Relaxed structures from a DFT study of these cases:
- C on O's site with added H near the interface of amorphous HfO2 on amorphous In3GaZn2O8
- C on O's site near the interface of amorphous HfO2 on amorphous In3GaZn2O8

They can include metastable forms and reference structures, such as a clean host or a free molecule. Learned potentials proposed many of the starting structures, and made any amorphous part.

A periodic cell (CGa10Hf40In30O159Zn20, charge +4), relaxed in r2SCAN:
260
Lattice="11 0 0 0 11 0 0 0 26.6804" pbc="T T T"
O 5.194 3.353 0.03
In 1.651 9.303 0.236
O 4.281 5.851 0.356
O 4.991 0.004 0.527
Ga 0.773 4.129 0.705
O 3.379 8.32 0.761
In 9.59 1.863 0.931
O 10.421 5.463 0.884
Zn 4.909 1.808 1.143
O 0.274 7.828 1.158
O 6.973 5.471 1.386
O 7.411 9.664 1.46
Zn 6.868 7.55 1.587
In 9.57 9.401 1.801
O 0.51 2.685 1.879
O 0.636 10.252 1.866
In 1.777 1.003 2.014
Zn 5.696 4.145 1.97
O 1.877 5.067 1.996
In 4.691 9.554 1.996
Zn 7.166 0.489 2.139
In 3.581 6.573 2.145
In 8.774 5.235 2.345
O 8.746 7.438 2.265
O 9.197 0.424 2.421
O 6.343 2.32 2.442
Ga 0.635 6.451 2.39
O 3.469 2.137 2.536
O 9.041 3.192 2.772
O 5.271 7.682 2.835
O 2.999 10.47 3.079
Zn 2.98 3.857 3.255
O 1.993 7.337 3.342
O 4.579 5.006 3.355
O 5.696 10.762 3.436
In 1.399 9.249 3.629
O 10.508 5.743 3.663
Zn 4.205 0.893 3.939
Zn 7.524 2.484 3.933
In 10.878 3.536 3.925
O 10.27 9.191 4.004
O 0.561 1.432 4.163
O 7.852 5.523 4.327
In 9.883 0.256 4.439
In 9.114 7.372 4.476
In 5.778 6.419 4.606
O 7.874 0.649 4.815
O 1.895 3.729 4.91
O 7.163 8 4.933
In 6.584 9.902 5.108
O 3.739 1.341 5.743
O 9.848 3.725 5.732
O 3.832 6.761 5.675
O 7.153 3.035 5.76
O 1.909 9.278 5.782
In 1.699 1.728 5.888
Ga 8.104 4.607 5.95
O 4.748 9.58 6.207
In 2.68 5.13 6.29
C 1.814 10.463 6.316
O 6.255 5.409 6.449
O 9.696 7.7 6.483
O 10.041 0.286 6.597
Ga 3.485 8.286 6.589
In 7.93 1.293 6.876
Zn 5.552 3.397 6.907
Zn 9.454 9.493 7.044
Ga 4.458 0.217 7.077
O 7.537 10.121 7.053
O 5.833 1.413 7.357
O 1.049 5.456 7.464
O 2.382 10.591 7.457
O 3.849 4.031 7.575
In 10.619 3.949 7.7
O 8.679 5.124 7.722
O 1.026 2.256 7.854
Ga 9.102 6.9 7.987
Zn 6.152 6.283 8.059
O 9.115 2.342 8.234
O 2.954 7.918 8.303
In 10.629 0.74 8.649
O 7.501 7.592 8.739
Zn 1.488 6.644 8.927
In 6.684 9.678 8.873
O 10.015 9.729 8.949
O 4.658 10.486 8.855
O 6.215 3.597 9.031
Zn 5.674 1.58 9.342
O 10.435 6.914 9.297
Zn 2.135 2.087 9.462
In 2.76 9.656 9.507
O 7.277 0.564 9.616
In 8.151 3.644 9.638
In 4.317 4.364 9.618
O 5.307 6.33 9.795
O 10.232 4.212 9.874
O 1.567 0.248 9.987
O 3.988 2.242 10.005
O 2.651 5.61 10.225
Ga 10.551 8.67 10.32
O 10.166 1.121 10.624
O 1.38 8.14 10.567
Ga 9.876 5.896 10.813
In 7.045 7.112 10.937
O 6.45 9.104 10.896
O 8.077 5.331 11.117
In 3.8 7.162 11.109
O 1.654 2.824 11.257
O 9.16 7.744 11.305
In 8.271 0.716 11.369
O 3.642 9.239 11.446
O 8.363 2.79 11.667
In 10.549 2.974 11.665
Zn 0.706 0.381 11.768
Ga 5.251 10.076 11.859
O 4.1 4.128 12.045
In 3.782 2.03 12.102
In 2.015 4.747 12.083
O 10.847 9.642 12.083
O 5.58 0.883 12.222
O 10.895 5.234 12.21
O 5.462 6.822 12.498
In 1.363 8.313 12.783
Zn 8.03 4.267 12.901
O 2.667 6.613 13.01
O 7.954 10.565 13.011
O 10.797 1.467 13.172
In 9.187 8.794 13.166
Ga 5 5.181 13.259
O 2.596 0.893 13.367
O 5.228 9.826 13.733
O 6.371 4.104 13.757
O 1.274 3.897 13.93
O 10.746 7.46 13.85
O 7.772 7.619 14.028
Zn 5.934 7.988 14.079
Hf 6.417 0.42 14.342
O 9.23 4.506 14.387
Hf 10.985 5.545 14.401
Zn 3.354 10.374 14.374
O 2.301 8.73 14.619
Hf 1.218 1.997 14.676
Zn 9.868 0.678 14.805
O 5.166 1.91 15.041
O 4.32 5.33 14.973
O 8.145 0.382 15.406
Hf 3.162 7.023 15.406
O 0.58 10.913 15.351
Zn 8.3 6.708 15.601
O 10.519 2.413 15.672
O 4.935 7.984 15.706
Hf 5.827 3.897 15.76
O 1.506 5.91 15.802
O 2.495 2.352 16.195
O 10 5.923 16.235
O 5.894 10.78 16.208
O 7.483 2.758 16.307
O 3.147 10.701 16.288
Hf 9.26 3.824 16.44
O 6.945 5.443 16.371
Hf 1.388 9.717 16.734
Hf 4.349 1.208 16.875
O 7.664 7.952 17.039
O 4.678 3.396 17.319
O 2.521 7.845 17.255
Hf 5.838 8.939 17.258
Hf 7.811 0.908 17.355
O 10.822 8.278 17.363
O 0.148 4.119 17.575
Hf 0.652 6.394 17.655
O 9.517 10.688 17.653
Hf 2.025 3.311 17.888
O 9.252 2.1 18.207
O 8.629 4.642 18.194
O 5.964 1.287 18.323
Hf 9.069 8.807 18.341
Hf 7.087 6.017 18.357
O 5.333 7.398 18.453
O 4.514 9.927 18.535
O 7.256 10.041 18.531
O 1.317 10.67 18.482
O 3.372 1.885 18.669
O 2.202 5.176 18.69
O 0.905 2.141 19.103
Hf 10.504 0.574 19.237
O 5.985 4.818 19.344
Hf 10.063 3.692 19.436
Hf 3.643 8.169 19.432
Hf 5.242 3.008 19.458
O 10.695 5.88 19.485
O 8.362 7.19 19.482
O 1.526 7.729 19.729
O 10.035 9.491 19.991
Hf 2.523 0.69 20.113
Hf 5.92 10.735 20.059
O 6.837 2.438 20.498
Hf 1.549 5.778 20.624
O 4.527 1.057 20.738
O 9.833 1.951 20.679
O 8.724 4.514 20.73
O 3.643 6.574 20.666
O 2.735 9.724 20.749
O 5.099 9.057 20.92
O 0.649 0.195 21.004
O 0.495 3.997 21.022
Hf 9.305 6.359 21.147
O 4.304 3.697 21.161
Hf 0.72 9.079 21.188
O 7.358 10.692 21.39
O 2.307 1.942 21.726
O 0.125 6.984 21.862
Hf 7.486 3.49 21.987
Hf 0.32 2.147 22.076
O 8.023 7.624 22.076
Hf 4.406 5.494 22.24
O 6.416 5.212 22.383
O 2.267 5.605 22.522
Hf 3.92 9.152 22.611
Hf 4.153 2.17 22.68
Hf 8.216 9.532 22.652
O 1.98 8.563 22.817
O 10.231 9.405 22.788
O 4.189 0.051 23.129
O 8.848 5.396 23.091
O 8.919 2.607 23.246
O 6.199 2.358 23.256
O 4.824 7.385 23.279
O 0.62 0.676 23.726
O 4.069 4.061 23.669
O 0.448 3.253 23.8
Hf 7.229 6.618 23.779
Hf 1.386 6.859 23.781
O 7.254 8.667 24.25
O 8.616 10.91 24.255
Hf 9.726 4.177 24.489
O 3.23 1.863 24.6
Hf 7.536 1.687 24.661
Hf 10.508 10.268 24.672
O 10.942 5.906 24.843
O 3.706 9.207 24.867
O 6.115 0.208 24.951
O 5.742 5.821 25.014
O 2.813 6.301 25.038
O 0.573 8.491 25.226
Hf 4.103 0.123 25.271
Hf 1.176 1.912 25.274
O 8.009 3.522 25.442
O 8.397 6.332 25.515
Hf 3.837 4.388 25.635
Hf 4.483 7.419 25.619
Hf 7.273 9.872 26.065
O 10.817 0.589 26.183
O 10.564 3.158 26.173
Hf 10.1 7.11 26.231
O 9.273 9.1 26.236
O 2.129 3.57 26.267
Zn 6.907 4.858 26.252
O 2.351 0.35 26.527
O 7.902 0.972 26.635
O 6.024 8.305 26.584

A periodic cell (CGa10Hf40In30O159Zn20, charge +4), relaxed in r2SCAN:
260
Lattice="11 0 0 0 11 0 0 0 26.6804" pbc="T T T"
In 1.684 9.277 0.24
O 4.306 5.824 0.358
O 5.034 10.978 0.498
Ga 0.804 4.119 0.717
O 3.409 8.287 0.749
In 9.601 1.861 0.91
O 10.449 5.445 0.88
Zn 4.955 1.792 1.082
O 0.31 7.803 1.148
O 7.007 5.446 1.387
O 7.447 9.641 1.459
Zn 6.911 7.521 1.587
In 9.614 9.386 1.79
O 0.536 2.672 1.893
O 0.666 10.226 1.863
In 1.802 0.984 1.984
Zn 5.716 4.13 1.97
O 1.904 5.059 2.009
In 4.742 9.515 1.961
Zn 7.193 0.458 2.153
In 3.608 6.549 2.151
O 8.799 7.423 2.246
In 8.819 5.21 2.332
O 9.227 0.41 2.39
O 6.345 2.29 2.428
Ga 0.672 6.451 2.402
O 3.494 2.142 2.45
O 9.074 3.164 2.756
O 5.307 7.651 2.833
O 3.049 10.459 3.007
Zn 3.009 3.82 3.269
O 2.025 7.352 3.343
O 4.601 4.981 3.357
O 5.728 10.715 3.421
O 10.551 5.721 3.668
In 1.466 9.274 3.658
Zn 4.255 0.9 3.82
Zn 7.548 2.479 3.896
In 10.936 3.489 3.921
O 10.324 9.194 4.028
O 0.645 1.333 4.159
O 7.906 5.512 4.293
In 9.891 0.27 4.396
In 9.172 7.352 4.457
In 5.81 6.409 4.608
O 7.876 0.625 4.769
O 1.915 3.664 4.912
O 7.226 7.981 4.91
In 6.619 9.866 5.104
O 3.737 1.341 5.605
O 7.166 3.025 5.709
O 9.871 3.611 5.704
O 3.844 6.749 5.672
O 2.043 9.35 5.806
In 1.705 1.596 5.947
Ga 8.143 4.58 5.898
O 4.805 9.578 6.232
In 2.683 5.101 6.263
O 6.307 5.403 6.4
O 9.778 7.716 6.468
C 1.547 10.337 6.539
O 10.005 0.345 6.574
Ga 3.551 8.271 6.604
In 7.944 1.311 6.824
Ga 4.506 0.293 6.895
Zn 5.589 3.442 6.904
Zn 9.54 9.518 6.903
O 7.587 10.124 7.038
O 5.871 1.451 7.354
O 1.038 5.44 7.428
O 3.841 4.006 7.56
O 8.774 5.103 7.626
In 10.639 3.89 7.684
O 1.109 10.032 7.674
O 1.042 2.22 7.895
Ga 9.209 6.851 7.946
Zn 6.3 6.054 8.148
O 9.092 2.311 8.253
O 2.984 7.958 8.315
O 3.957 0.003 8.605
In 10.626 0.698 8.672
O 7.619 7.45 8.766
O 6.276 3.968 8.87
Zn 1.501 6.651 8.868
In 7.414 9.586 9.01
O 9.643 9.713 9.064
Zn 5.417 1.291 9.285
O 10.486 6.923 9.309
Zn 2.207 2.03 9.491
In 2.602 9.696 9.474
In 8.116 3.602 9.637
In 4.309 4.414 9.595
O 7.12 0.553 9.684
O 5.276 6.379 9.814
O 10.188 4.214 9.856
O 1.438 0.286 10.058
O 4.048 2.352 10.082
O 2.625 5.649 10.201
Ga 10.492 8.66 10.345
O 10.042 1.104 10.63
O 1.339 8.22 10.584
Ga 9.848 5.888 10.806
O 6.514 9.095 10.863
In 6.989 7.063 10.968
O 8.058 5.316 11.133
In 3.766 7.224 11.068
O 1.638 2.854 11.246
O 9.134 7.712 11.317
O 3.704 9.313 11.307
In 8.152 0.783 11.429
In 10.536 2.971 11.625
O 8.326 2.826 11.684
Zn 0.593 0.383 11.797
Ga 5.306 10.081 11.825
O 4.066 4.181 12.082
In 1.989 4.777 12.056
O 10.777 9.638 12.112
O 5.612 0.898 12.236
In 3.824 2.089 12.169
O 10.868 5.234 12.21
O 5.414 6.87 12.512
In 1.307 8.321 12.808
Zn 8.008 4.306 12.92
O 2.637 6.654 12.977
O 7.904 10.546 13.024
O 10.776 1.501 13.181
In 9.134 8.78 13.175
Ga 4.961 5.235 13.282
O 2.622 0.946 13.402
O 5.199 9.832 13.702
O 6.338 4.15 13.764
O 1.276 3.927 13.934
O 10.705 7.46 13.869
O 7.734 7.598 14.037
Zn 5.907 8.011 14.09
Hf 6.4 0.415 14.356
O 9.209 4.517 14.402
Hf 10.968 5.545 14.405
Zn 3.342 10.393 14.371
O 2.279 8.753 14.621
Hf 1.22 2.032 14.668
Zn 9.868 0.7 14.835
O 5.162 1.922 15.04
O 4.298 5.364 15.002
O 0.578 10.932 15.347
O 8.137 0.401 15.41
Hf 3.145 7.052 15.423
Zn 8.29 6.708 15.613
O 10.52 2.434 15.678
O 4.917 8.015 15.718
Hf 5.817 3.914 15.766
O 1.489 5.936 15.802
O 2.49 2.364 16.198
O 9.99 5.927 16.248
O 5.876 10.778 16.207
O 7.471 2.773 16.316
O 3.139 10.71 16.292
O 6.931 5.454 16.389
Hf 9.253 3.833 16.451
Hf 1.377 9.735 16.734
Hf 4.339 1.217 16.875
O 7.663 7.962 17.044
O 4.666 3.408 17.324
O 2.518 7.861 17.266
Hf 5.838 8.945 17.27
Hf 7.809 0.922 17.361
O 10.818 8.286 17.366
O 0.149 4.129 17.581
Hf 0.645 6.401 17.661
O 9.519 10.697 17.653
Hf 2.026 3.32 17.894
O 9.25 2.108 18.207
O 8.627 4.649 18.204
O 5.959 1.293 18.316
Hf 9.069 8.815 18.345
Hf 7.085 6.024 18.372
O 5.331 7.401 18.458
O 4.515 9.933 18.542
O 7.258 10.055 18.535
O 1.315 10.68 18.484
O 3.37 1.888 18.671
O 2.203 5.187 18.69
O 0.903 2.149 19.107
Hf 10.505 0.578 19.241
Hf 10.068 3.696 19.44
O 5.986 4.821 19.358
Hf 3.637 8.175 19.43
Hf 5.243 3.009 19.457
O 10.695 5.882 19.492
O 8.367 7.197 19.487
O 1.523 7.731 19.732
O 10.038 9.498 19.994
Hf 2.526 0.691 20.116
Hf 5.925 10.74 20.067
O 6.841 2.429 20.492
Hf 1.554 5.782 20.629
O 4.531 1.062 20.737
O 9.833 1.954 20.681
O 8.727 4.517 20.731
O 3.646 6.583 20.666
O 2.738 9.725 20.748
O 5.106 9.06 20.919
O 0.651 0.198 21.006
O 0.499 3.999 21.026
O 4.305 3.695 21.156
Hf 9.314 6.359 21.152
Hf 0.724 9.08 21.193
O 7.362 10.689 21.402
O 2.311 1.942 21.729
O 0.135 6.981 21.867
Hf 7.498 3.478 21.982
Hf 0.323 2.146 22.079
O 8.031 7.62 22.08
Hf 4.421 5.493 22.232
O 6.431 5.201 22.383
O 2.282 5.602 22.522
Hf 3.931 9.14 22.609
Hf 4.162 2.17 22.677
Hf 8.224 9.527 22.661
O 1.99 8.558 22.815
O 10.241 9.398 22.79
O 4.191 0.045 23.12
O 8.868 5.391 23.093
O 8.936 2.602 23.242
O 6.212 2.354 23.252
O 4.838 7.372 23.273
O 0.633 0.67 23.725
O 4.083 4.062 23.661
O 0.466 3.248 23.802
Hf 7.249 6.605 23.782
Hf 1.405 6.854 23.785
O 7.269 8.654 24.26
O 8.637 10.903 24.257
Hf 9.744 4.172 24.492
O 3.253 1.863 24.6
Hf 7.551 1.676 24.654
Hf 10.528 10.258 24.677
O 10.962 5.898 24.842
O 6.135 0.193 24.926
O 3.733 9.19 24.86
O 5.765 5.814 25.014
O 2.832 6.29 25.041
O 0.595 8.482 25.225
Hf 4.123 0.109 25.253
Hf 1.196 1.904 25.271
O 8.04 3.502 25.451
O 8.419 6.312 25.517
Hf 3.856 4.372 25.629
Hf 4.505 7.402 25.621
Hf 7.287 9.865 26.069
O 10.836 0.584 26.184
O 10.595 3.15 26.176
Hf 10.121 7.096 26.234
O 9.293 9.089 26.231
O 2.156 3.552 26.278
Zn 6.918 4.832 26.251
O 2.372 0.326 26.507
O 7.91 0.959 26.628
O 6.039 8.294 26.601
O 5.245 3.344 26.672

A periodic cell (CGa10Hf40In30O159Zn20, charge +6), relaxed in r2SCAN:
260
Lattice="11 0 0 0 11 0 0 0 26.6804" pbc="T T T"
O 5.265 3.382 0.015
In 1.696 9.293 0.24
O 4.332 5.852 0.376
O 5.044 0.013 0.539
Ga 0.827 4.12 0.731
O 3.419 8.32 0.797
In 9.67 1.855 0.919
O 10.481 5.464 0.917
Zn 4.966 1.829 1.071
O 0.322 7.835 1.208
O 7.009 5.442 1.405
O 7.431 9.686 1.52
Zn 6.905 7.499 1.573
In 9.604 9.406 1.824
In 1.879 1.001 1.922
O 0.58 2.678 1.946
O 0.688 10.27 1.888
Zn 7.245 0.561 2.03
Zn 5.715 4.143 1.991
O 1.93 5.09 1.998
In 4.794 9.542 1.99
In 3.631 6.594 2.153
In 8.825 5.226 2.335
O 8.762 7.422 2.292
O 9.294 0.451 2.431
Ga 0.688 6.453 2.424
O 3.521 2.197 2.465
O 6.337 2.296 2.481
O 9.099 3.195 2.78
O 5.34 7.675 2.875
O 3.073 10.494 3.007
Zn 3.009 3.883 3.226
O 4.614 5.026 3.397
O 2.051 7.311 3.436
O 5.744 10.735 3.525
In 1.48 9.246 3.593
O 10.556 5.732 3.689
Zn 4.284 0.955 3.796
Zn 7.604 2.478 3.904
In 10.929 3.537 3.946
O 10.239 9.197 3.971
O 7.9 5.502 4.336
In 10.084 0.293 4.439
O 0.754 1.494 4.372
In 9.184 7.336 4.482
In 5.856 6.384 4.6
O 8.062 0.702 4.769
O 1.97 3.892 4.914
In 6.967 9.916 4.907
O 7.207 7.957 5.076
O 3.795 1.352 5.616
O 9.85 3.672 5.741
O 1.216 9.791 5.711
O 7.138 2.961 5.762
O 3.418 9.553 5.755
Ga 8.11 4.547 5.941
In 1.897 2.045 6.02
O 4.106 6.803 5.968
C 2.308 10.031 6.25
In 2.714 5.282 6.307
O 6.3 5.301 6.434
O 9.796 7.699 6.479
O 10.105 0.351 6.636
In 7.984 1.291 6.844
Ga 4.466 0.202 6.904
Zn 5.526 3.377 6.869
O 7.67 10.146 6.935
Zn 9.662 9.513 6.969
Ga 3.987 8.202 7.073
O 2.428 10.801 7.306
O 5.772 1.333 7.426
O 1.03 5.457 7.434
O 3.777 3.953 7.524
In 10.597 3.955 7.712
O 8.692 5.122 7.708
O 4.971 9.6 7.827
O 1.031 2.316 7.902
Ga 9.163 6.891 7.957
Zn 6.263 6.16 8.059
O 9.076 2.346 8.267
O 2.68 7.984 8.311
In 10.606 0.764 8.671
O 7.558 7.525 8.714
In 6.939 9.598 8.784
O 6.199 3.637 9.002
Zn 1.383 6.568 8.963
O 9.941 9.727 8.973
O 10.424 6.92 9.331
Zn 5.745 1.687 9.374
Zn 2.116 2.154 9.504
In 2.451 9.609 9.539
O 7.204 0.507 9.626
In 4.271 4.365 9.591
In 8.144 3.671 9.651
O 5.255 6.348 9.707
O 10.225 4.225 9.886
O 1.505 0.305 9.965
O 3.995 2.184 9.99
O 2.618 5.615 10.203
Ga 10.457 8.682 10.378
O 10.146 1.123 10.647
O 1.296 8.156 10.665
Ga 9.838 5.902 10.845
O 6.483 9.104 10.799
In 6.995 7.099 10.93
O 8.037 5.327 11.113
In 3.759 7.189 11.09
O 3.742 9.306 11.171
O 1.642 2.838 11.272
O 9.11 7.729 11.334
In 8.247 0.721 11.378
O 8.326 2.792 11.649
In 10.526 2.988 11.697
Zn 0.68 0.394 11.842
Ga 5.318 10.089 11.801
O 4.085 4.134 12.001
In 3.784 2.031 12.122
In 1.998 4.762 12.099
O 10.773 9.663 12.123
O 5.588 0.902 12.186
O 10.87 5.239 12.224
O 5.418 6.833 12.454
Zn 7.999 4.248 12.92
In 1.256 8.289 12.861
O 2.646 6.645 12.954
O 7.863 10.53 12.976
O 10.742 1.493 13.197
Ga 4.97 5.191 13.243
In 9.109 8.793 13.203
O 2.533 0.862 13.305
O 6.327 4.103 13.74
O 5.167 9.822 13.662
O 1.254 3.894 13.929
O 10.654 7.444 13.887
O 7.707 7.58 14.021
Zn 5.882 7.997 14.066
Hf 6.38 0.41 14.345
O 9.208 4.465 14.39
Hf 10.945 5.522 14.428
Zn 3.315 10.375 14.366
O 2.275 8.717 14.627
Hf 1.195 1.994 14.697
Zn 9.855 0.676 14.859
O 5.127 1.9 15.017
O 4.295 5.344 14.955
O 0.573 10.91 15.34
O 8.119 0.358 15.391
Hf 3.148 7.032 15.445
Zn 8.263 6.702 15.61
O 10.517 2.411 15.699
O 4.917 8.002 15.702
Hf 5.806 3.893 15.756
O 1.477 5.921 15.797
O 2.483 2.354 16.196
O 9.962 5.903 16.245
O 5.859 10.764 16.189
O 7.456 2.738 16.291
O 3.122 10.701 16.275
O 6.927 5.424 16.384
Hf 9.227 3.811 16.468
Hf 1.366 9.715 16.753
Hf 4.33 1.199 16.878
O 7.655 7.946 17.045
O 4.67 3.389 17.315
O 2.514 7.85 17.268
Hf 5.831 8.934 17.267
Hf 7.801 0.9 17.355
O 10.812 8.267 17.368
O 0.136 4.123 17.584
O 9.516 10.684 17.65
Hf 0.631 6.379 17.669
Hf 2.013 3.309 17.898
O 9.234 2.1 18.202
O 8.612 4.633 18.215
O 5.958 1.28 18.314
Hf 7.073 6.014 18.374
O 5.32 7.389 18.449
Hf 9.062 8.802 18.351
O 4.508 9.928 18.537
O 7.251 10.042 18.528
O 1.31 10.671 18.488
O 3.364 1.882 18.671
O 2.193 5.176 18.691
O 0.893 2.141 19.109
Hf 10.495 0.569 19.245
Hf 10.06 3.689 19.448
O 5.977 4.812 19.364
Hf 3.638 8.168 19.441
Hf 5.242 2.997 19.459
O 10.691 5.878 19.5
O 8.354 7.186 19.493
O 1.526 7.726 19.742
O 10.038 9.487 19.996
Hf 2.523 0.686 20.123
Hf 5.924 10.73 20.069
O 6.837 2.417 20.5
Hf 1.556 5.777 20.638
O 4.529 1.053 20.741
O 9.825 1.951 20.684
O 3.647 6.569 20.671
O 8.731 4.516 20.751
O 2.734 9.723 20.76
O 5.098 9.05 20.919
O 0.646 0.197 21.009
O 0.501 3.991 21.03
O 4.317 3.688 21.171
Hf 9.313 6.362 21.157
Hf 0.723 9.076 21.2
O 7.357 10.677 21.41
O 2.315 1.935 21.739
O 0.139 6.978 21.877
Hf 7.497 3.468 21.984
Hf 0.322 2.145 22.076
O 8.034 7.626 22.097
Hf 4.432 5.489 22.236
O 6.444 5.2 22.402
O 2.29 5.599 22.535
Hf 3.929 9.143 22.613
Hf 4.169 2.167 22.68
Hf 8.221 9.53 22.68
O 1.987 8.564 22.834
O 10.238 9.402 22.804
O 4.223 0.04 23.136
O 8.889 5.405 23.115
O 6.223 2.348 23.276
O 8.941 2.606 23.256
O 4.826 7.379 23.291
O 0.641 0.668 23.727
O 4.096 4.064 23.678
O 0.472 3.249 23.81
Hf 7.273 6.602 23.795
Hf 1.415 6.851 23.791
O 7.276 8.652 24.292
O 8.643 10.902 24.292
Hf 9.757 4.181 24.502
O 3.262 1.855 24.602
Hf 7.566 1.689 24.668
Hf 10.542 10.264 24.678
O 10.981 5.901 24.871
O 3.728 9.2 24.889
O 6.157 0.197 24.967
O 5.783 5.831 25.03
O 2.845 6.299 25.067
Hf 4.145 0.115 25.26
Hf 1.216 1.917 25.256
O 0.598 8.487 25.253
O 8.064 3.505 25.475
O 8.442 6.322 25.549
Hf 3.865 4.399 25.638
Hf 4.52 7.416 25.62
Hf 7.307 9.863 26.086
O 10.868 0.593 26.19
O 10.627 3.167 26.201
O 2.188 3.541 26.305
Zn 6.93 4.832 26.26
Hf 10.142 7.104 26.26
O 9.302 9.097 26.284
O 2.398 0.337 26.522
O 6.042 8.319 26.64
O 7.931 0.973 26.675
